{"compound": "thermal atomic layer deposition of iridium on Ir(111) from the CpIr(CO)₂ precursor and O3 co-reactant", "system": "doses: 10 Pa for 2 s then 100 Pa for 10 s, with 5 s purges", "method": "a mean-field microkinetic model on RPBE//rev-vdW-DF2 (worse than guessing on published processes)", "remark": "this model missed its lab check; the precursor already loosens a ligand as it lands; the model has no sink for the precursor's carbon, so any that stays limits growth; saturation is unsure, as dense layers rebuild the surface; etching; that may be false, as this functional puts deposition too far uphill; etching may be this functional's error", "net number of Ir atoms deposited per unit area per cycle at 100 °C [atoms/nm²]": -1.5, "net number of Ir atoms deposited per unit area per cycle at 400 °C [atoms/nm²]": -4.9e+06}
{"compound": "two-step thermal ALD of IrSi on the Si termination of IrSi(011) (axis convention b < a < c) with the IrCl(CO)3 half-cycle followed by the SiH2I2 half-cycle", "system": "doses: 10 Pa for 2 s then 100 Pa for 10 s, with 5 s purges", "method": "a mean-field microkinetic model on rev-vdW-DF2 (worse than guessing on published processes)", "remark": "this model missed its lab check; growth from the precursor alone may be false; the model has no sink for the precursor's carbon, so any that stays limits growth; some by-products' volatility is assumed; by-products leave only because the model's crowding weakens their binding; self-limited growth, off the film's composition", "net number of Ir atoms deposited per unit area per cycle at 300 °C [atoms/nm²]": 7.6, "net number of Si atoms deposited per unit area per cycle at 300 °C [atoms/nm²]": 13}